First-principles data

orthorhombic Zn₂NiPd (space group No. 47) was studied in GGA-PBE, where its ΔE_f equals -0.39 eV atom⁻¹.
Within MACE-MPA-0 (machine-learned potential), HfSnGeSiO8 (space group I-4) (1 + 1 superlattice) is found to have a ΔE_f of -2.48 eV atom⁻¹.
monoclinic Si₃GeSn₂ (space group No. 8) was studied in WC (remark: doubtful: it includes the strain energy of another functional's geometry), where its ΔE_f equals 0.10 eV atom⁻¹.
tetragonal Sn₂Cu₂AuAg (space group No. 107) (1:1 superlattice) was studied in LDA (remark: doubtful: it includes the strain energy of another functional's geometry), where its ΔE_f equals -0.04 eV atom⁻¹.
Within GGA-PBEsol, monoclinic Pd₂PtNiSi₄ (space group No. 6) (1:1 superlattice) (remark: doubtful: it includes the strain energy of another functional's geometry) is found to have a ΔE_f of -0.62 eV atom⁻¹.
orthorhombic ordered Zn₀.₅Cd₀.₅TiCSe (space group No. 25) (2:2 superlattice) was studied in LDA, where its ΔE_f equals -0.09 eV atom⁻¹.
Within GGA-PBEsol, orthorhombic ordered PdSi₀.₅Ge₀.₅ (space group No. 26) (1:1 superlattice) is found to have a ΔE_f of -0.55 eV atom⁻¹.
trigonal Au₂InLiB₄C₄ (space group No. 164) (1:1 superlattice) was studied in r2SCAN+rVV10, where its ΔE_f equals 0.22 eV atom⁻¹.
Within GGA-PBE, orthorhombic ordered Ta₁.₅Nb₁.₅CN₂ (space group No. 25) (1:1 superlattice) (remark: doubtful: it includes the strain energy of another functional's geometry) is found to have a ΔE_f of -0.87 eV atom⁻¹.
Within rSCAN, Ag5CuIn2 (space group Pmm2) (remark: doubtful: it includes the strain energy of another functional's geometry) is found to have a ΔE_f of -0.01 eV atom⁻¹.
Within GGA-PBE, trigonal ordered CsCaBr₁.₅Cl₁.₅ (space group No. 164) (2:2 superlattice) is found to have a ΔE_f of -2.17 eV atom⁻¹.
orthorhombic ordered Hf₀.₅Ti₀.₅TaN₂ (space group No. 25) (1:1 superlattice) was studied in GGA-PBE, where its ΔE_f equals -1.38 eV atom⁻¹.
Within r²SCAN, monoclinic ordered Cd₀.₂₅Hg₀.₂₅Zn₀.₅Se₀.₅Te₀.₅ (space group No. 6) (1:1 superlattice) (remark: doubtful: it includes the strain energy of another functional's geometry) is found to have a ΔE_f of -0.55 eV atom⁻¹.
monoclinic PbGePAs (space group No. 8) was studied in PET-OMat-S (machine-learned potential), where its ΔE_f equals 0.12 eV atom⁻¹.
Within PBE+D3, trigonal GeSe₂ (space group No. 164) (remark: doubtful: it includes the strain energy of another functional's geometry) is found to have a ΔE_f of -0.14 eV atom⁻¹. When GeSe2 (phase not stated) is measured, the formation enthalpy is -90 kJ/mol, or -0.311 eV/atom (298 K).
An isolated sheet of Zn₂AsBr was studied in LDA, where its ΔE_f equals -0.35 eV atom⁻¹.
monoclinic Hf₄CN₃ (space group No. 12) was studied in PET-OMat-S (machine-learned potential), where its ΔE_f equals -1.65 eV atom⁻¹.
tetragonal BiLi₂SbS₄ (space group No. 123) (1:1 superlattice) was studied in r²SCAN, where its ΔE_f equals -0.76 eV atom⁻¹.
Within PET-OMAD-S (machine-learned potential), cubic Zn₃Li₂Te₄ (space group No. 215) is found to have a ΔE_f of -0.58 eV atom⁻¹.
fluorite-type BaF₂ was studied in GGA-PBE, where its ΔE_f equals -3.86 eV atom⁻¹. Experiment gives it a formation enthalpy of -286.9 kcal/mol (single crystal, 298 K).
tetragonal ordered CdS₀.₅Te₀.₂₅Se₀.₂₅ (space group No. 115) (2:2 superlattice) was studied in GGA-PBEsol, where its ΔE_f equals -0.52 eV atom⁻¹.
Within LDA, Ti4Si2PbGe (space group Pmmm) (2 + 2 superlattice) (remark: doubtful: the cells may differ in a second way, such as a distortion that only some of them made, so their differences needn't come from the stated change) is found to have a ΔE_f of -0.35 eV atom⁻¹.
triclinic ordered Zr₀.₅Ti₀.₅SiN₂O (space group No. 1) (1:1 superlattice) was studied in GGA-PBE, where its ΔE_f equals -1.68 eV atom⁻¹.
orthorhombic SnCsIClBr (space group No. 47) (3:3 superlattice) was studied in r²SCAN, where its ΔE_f equals -1.41 eV atom⁻¹.